DFT results

Within DFT (PBEsol), CuFeSb [#129] is found to have a bulk modulus B_0 of 117 GPa.
Within DFT (PBEsol), Y4ZnC2Bi [P-6m2] is found to have a volume per atom of 21 Å3/atom.
La4NiPt5Mn2Si8 [#42] was studied in N12, where its magnetic moment per atom equals 0.3 μB/atom.
Neutral gallium on the chromium site in La2CrGa6 [#225] (36-atom host supercell) was studied in N12 (remark: not the ground state), where its electronic DOS in a window of about ±0.4 eV centered on the Fermi energy equals 0.491 states/eV per atom, its spin polarisation in the vicinity of the Fermi level equals 11.33 % and its maximum spin magnetic moment on a single atom equals 1.228 μB.
Within HISS, the (010) facet of CuNbO3 [#2] (18.0 Å thick layer) (remark: doubtful: it includes the strain energy of another functional's geometry) is found to have a surface formation energy of 0.6 J m-2.
Within SevenNet-l3i5 (machine-learned potential), Sc6WSi7 [#5] (middle pair) is found to have an E(pair) − E(isolated defects) of -0.152 eV.
Hf2MnFe3 [#166] was studied in HSE06 hybrid DFT, where its magnetic moment per atom equals 1.2 μB/atom.
Within HSE06 hybrid DFT, the (110) facet of Y2CuGa [#225] (7.4 Å thick layer) (remark: doubtful: it includes the strain energy of another functional's geometry) is found to have a surface formation energy of 1.2 J m-2.
The (010) facet of La8CuSn2 [#2] (6.4 Å thick layer) was studied in HSE03, where its WF equals 3.2 eV.
Within SCAN+rVV10, a bromine dopant on a tellurium site in NiAs-type palladium monotelluride (substituted fraction x = 1/16) (remark: doubtful: it includes the strain energy of another functional's geometry) is found to have a substitution energy of 0.2 eV.
Within MS-PBEl, GaAl2PSb2 [#44] is found to have a directional harmonic mean hole mass ⟨1/m_h*⟩⁻¹ of 0.188 m0.
The (001) surface of Sc2TiMnSi2 [P-4m2] (7.0 Å film) was studied in DFT (PBEsol), where its magnetic moment per atom equals 0.2 μB/atom.
Mn2Fe4Co [C2] was studied in PBEsol+DMFT, where its computed E_g equals 0.0 eV.
Within r2SCAN meta-GGA, a sodium dopant on a zirconium site in Be17Zr2 [#166] (substituted fraction x = 1/4) is found to have an electronic DOS in a window of about ±0.4 eV centered on the Fermi energy of 0.167 states/eV per atom.
A silicon dopant on an aluminum site (site 3 of 6) in RuCu3Al6 [#156] (substituted fraction x = 1/24) was studied in HSE06 hybrid DFT (remark: doubtful: it includes the strain energy of another functional's geometry), where its substitution energy equals 0.4 eV.
Within DFT (PBEsol), the (100) facet of ordered Mg0.2Cd0.8Se [#82] (9.6 Å thick layer) is found to have an EA of 4.7 eV.
A tellurium dopant on an iodine site (next to 1 Ca and 2 Sr) in ordered Sr0.5Ca0.5I2 [#10] (substituted fraction x = 1/16) was studied in r2SCAN+D3(BJ), where its lattice parameter a equals 6.910 Å, its cell length b equals 4.632 Å, its c equals 8.074 Å, its avg. dopant–NN distance (3 neighbors) equals 3.217 Å and its relative change in volume per atom equals -0.151 %.
Within MACE-MPA-0 (machine-learned potential), YbAgBi [#186] is found to have a ΔE_f of -0.6 eV/atom.
A neutral nickel vacancy in Mn4Co5Ni [#123] (40-atom cell, μ_i = μ_i(pure element)) was studied in r2SCAN meta-GGA, where its energy of formation equals 2.1 eV.
Within MS-B86bl, the (11-20) facet of MoPd3 [#166] (8.2 Å thick layer) is found to have a WF of 4.4 eV.
Within TM, a neutral Al vacancy in Ag7Al [Fm-3m] (32-atom cell, Al-rich) (remark: doubtful: it includes the strain energy of another functional's geometry) is found to have an energy of formation of 1.6 eV.
Within rev-vdW-DF2, Mo3TeSSe4 [#8] is found to have a directional harmonic mean hole mass ⟨1/m_h*⟩⁻¹ of 1.081 m0 and a ΔH_mix relative to Mo3S2Se4 (Cm) and Mo3Te2Se4 (Cm) of 0.208 meV/atom.
The (010) facet of FeCo2B [#62] (13.0 Å thick layer) was studied in DFT (PBEsol), where its mean distance to the closest neighbouring atom equals 2.015 Å, its slab thickness between the outermost nuclei equals 12.05 Å and its shortest interatomic distance equals 1.959 Å.
A strontium dopant on a barium site in SrSi2-type barium silicide (substituted fraction x = 1/16) was studied in r2SCAN meta-GGA, where its lattice parameter a equals 6.725 Å, its avg. dopant–NN distance (8 neighbors) equals 3.355 Å and its relative change in volume per atom equals -0.533 %.